According to HSE06 hybrid DFT, a Nb interstitial defect in silicon (charge +1, spin 1, about C3v symmetry, nucleus: Nb with 10 Si at 2.44 to 2.81 Å, part of the defect and with the most spin) (remark: transition-metal guests' couplings missed their lab check; sensitive to the k-mesh; the orbital term is left out, and may be large) has an anisotropic hyperfine constant b of ⁹³Nb (A∥ = a + 2b) of -18.5 MHz. According to DD-PBE0 on HSE06 geometries, Nb replacing Si in low quartz (silica) (charge 0, spin 1/2, about C2 symmetry, nucleus: Nb with 4 O at 1.89 to 1.90 Å, part of the defect and with the most spin) (remark: transition-metal guests' couplings missed their lab check; the orbital term is left out, and may be large) has an anisotropic hyperfine constant b of ⁹³Nb (A∥ = a + 2b) of 74.9 MHz.